compound  symmetry  method  result
Ga₃InZn₃  No. 194  r²SCAN  NN Zn–Ga separation 2.59 Å; NN Zn–In separation 2.89 Å
Pt₂CoCs₂Se₄  No. 69  r²SCAN+rVV10  mean atoms-in-molecules (AIM) basin volume for Cs 36.6 Å3; mean atoms-in-molecules (AIM) basin volume for Co 14.3 Å3; mean atoms-in-molecules (AIM) basin volume for Pt 23.1 Å3; mean atoms-in-molecules (AIM) basin volume for Se 29.7 Å3